DFT results

GeSe in the amorphous state, reaction Ge-Ge + H2S → Ge-SH + H-Ge of one molecule with one Ge-Ge bond, one typical bond, r = 2.72 Å, attacked Ge with CN_Se = 2 and CN_Ge = 1, leaving Ge with CN_Se = 2 and CN_Ge = 2, leaving-atom angles to the bond 114°/115°/127° / r2SCAN on r2SCAN+rVV10 geometries (remark: barely checked against measurements; a learned potential made the glass; probably about 0.2 eV too low, to judge by coupled cluster on molecules; includes a lasting rearrangement of the glass) / transition-state energy (relative to the free gas and the empty glass) 1.55 eV
fluorine-passivated β-Ga2O3(010) with 11.6 fluorine atoms per nm², ligand transfer F* + Al(CH3)3 → CH3* + AlF(CH3)2, which hands CH3 to a top Ga atom (originally bonded to 3 F and 2 O), surface unit cell of 1.37 nm² / rev-vdW-DF2//r2SCAN+rVV10 (remark: r2SCAN+rVV10 missed its lab check on barriers; a bond has opened before the start, over an unknown barrier; the saddle may be that of another motion; the surface is metastable, as it has a lower form) / transition-state energy (relative to the separated reactants) -1.99 eV / reverse barrier (from the adsorbed products) 0.61 eV